Calculations on La5AgZn4(110) surface [P4/mmm] (10.5 Å thin film) with DFT-LDA (remark: doubtful: it includes the strain energy of another functional's geometry) yield a surface energy σ of 0.95 J/m². Calculations on hafnium replacing uranium in UWB4 [Cmmm] (substitution level 1/4) with SevenNet-l3i5 (machine-learned potential) yield a substitution energy of -0.30 eV. Calculations on the (10-10) surface of MgNi2In [P63/mmc] (11.1 Å film) with optB86b-vdW (remark: doubtful: it includes the strain energy of another functional's geometry) yield a surface energy σ of 1.83 J/m². Calculations on Ta2Se [P4/nmm] with mBEEF yield an electronic density of states near the Fermi level (within about 0.4 eV) of 0.554 states/eV per atom.